formula & symmetry & case & functional & remark & result \\
\hline
Y6In2O & Fm-3m & - & HSE03 & - & DOS near EF (about ±0.4 eV) 0.801 states/eV per atom \\
Ag3SbTe4 & C2/m & neutral Te vacancy (next to 5 Ag and 1 Sb), 24-atom cell & GGA-PBEsol & - & DOS near EF (about ±0.4 eV) 0.432 states/eV per atom \\
Ti8MoRh23 & P4/mmm & - & r²SCAN & - & DOS near EF (about ±0.4 eV) 0.782 states/eV per atom \\
Au₄GeSb₃ & Pm-3m, cubic & In substituting for Au (InAu) (next to 6 Sb), site fraction 1/16 & r²SCAN & - & DOS near EF (about ±0.4 eV) 0.409 states/eV per atom \\
Ca₂Cu₂AsSb & P-6m2, hexagonal & neutral As vacancy (VAs), 24-site supercell & GGA-PBEsol & - & DOS near EF (about ±0.4 eV) 0.236 states/eV per atom \\
Hf₂CrB₆ & P-31m, trigonal & Zr substituting for Hf (ZrHf), site fraction 1/6 & optB86b-vdW & - & DOS near EF (about ±0.4 eV) 0.276 states/eV per atom; spin polarization around the Fermi energy 41.93 %; total spin magnetic moment of the cell 5.886 μ_B; highest spin moment of any atom 1.908 μ_B \\
ScHf5Si4 & P4/m & neutral Hf vacancy (6-fold site), 40-atom cell & r²SCAN & - & DOS near EF (about ±0.4 eV) 0.667 states/eV per atom \\
Mg3Cd5Si4 & P-43m & - & HSE & - & DOS near EF (about ±0.4 eV) 0.093 states/eV per atom \\
Mg₂BiO₄ & I4₁/amd, tetragonal & neutral Bi vacancy (VBi), 28-site supercell & r²SCAN+SOC & - & DOS near EF (about ±0.4 eV) 0.306 states/eV per atom \\
VCo8 & I4/mmm & - & DFT-LDA & doubtful & DOS near EF (about ±0.4 eV) 1.364 states/eV per atom; spin polarization around the Fermi energy -43.54 %; highest spin moment of any atom 1.288 μ_B \\
CoPt₆In & Pmmm, orthorhombic & Ni substituting for Co (NiCo), site fraction 1/4 & r²SCAN & - & DOS near EF (about ±0.4 eV) 0.805 states/eV per atom; spin polarization around the Fermi energy 5.92 %; total spin magnetic moment of the cell 1.098 μ_B; highest spin moment of any atom 2.374 μ_B \\
Nb₃S₄ & P6₃/m, hexagonal & Br substituting for S (BrS) (6-fold site), x_Br = 4.17% & GGA-PBEsol & - & DOS near EF (about ±0.4 eV) 0.399 states/eV per atom \\
Mg₂Pd₃Sn₂ & R3m, rhombohedral & - & HSE & - & DOS near EF (about ±0.4 eV) 0.320 states/eV per atom \\
TiMoC2 & R3m & Si substituting for C (site 2 of 2), 12.5% Si & GGA-PBEsol & - & DOS near EF (about ±0.4 eV) 0.186 states/eV per atom \\
Fe₁₃Ge₃ & Pm-3m, cubic & In substituting for Fe (InFe) (site 4 of 4), site fraction 1/26 & GGA-PBEsol & - & DOS near EF (about ±0.4 eV) 0.853 states/eV per atom; spin polarization around the Fermi energy -10.90 %; total spin magnetic moment of the cell 50.09 μ_B; highest spin moment of any atom 2.488 μ_B \\
TaW₃S₄Se₄ & Pmm2, orthorhombic & Sb substituting for Se (SbSe) (next to 3 W), site fraction 1/8 & MS1 & - & DOS near EF (about ±0.4 eV) 0.439 states/eV per atom \\